First-principles data

SnSi5C6 (Cm), -1.2% (001) biaxial strain; GFN1-xTB (tight binding); mean electron mass: 0.44 electron masses
VNb2TaO10 (Amm2); optB88-vdW; mean electron mass: 1.16 electron masses
Al2ScYO6 (I-42m); GGA-PBE; mean electron mass: 1.10 electron masses
ordered Hf0.5Zr0.25Ti0.25O2 (I-4), +2.4% (100) biaxial strain; GGA-PBE; mean electron mass: 2.42 electron masses
Ga8TeSe7 (P3m1), -2.4% biaxial strain in the (0001) plane, other dimensions held; PBEsol+D3; mean electron mass: 0.32 electron masses
berlinite AlPO4; GGA-PBE; mean electron mass: 0.52 electron masses
ordered Sr0.5Ca0.5TiO3 (P4mm), +1.2% (001) biaxial strain; r2SCAN meta-GGA (remark: doubtful); mean electron mass: 0.61 electron masses
ordered Cd0.5Zn0.5Te (P-4m2); r2SCAN meta-GGA; mean electron mass: 0.10 electron masses
SrPbZr2O6 (I-42m); WC (remark: doubtful); mean electron mass: 0.50 electron masses
CaLi4B2O6 (Pnnm), +3% (100) biaxial strain, out-of-plane dimension fixed; GGA-PBE; mean electron mass: 0.61 electron masses
SnSi6C7 (R3m); GGA-PBE; mean electron mass: 0.43 electron masses
SrPb2Zr3O9 (Amm2); GGA-PBE; mean electron mass: 0.66 electron masses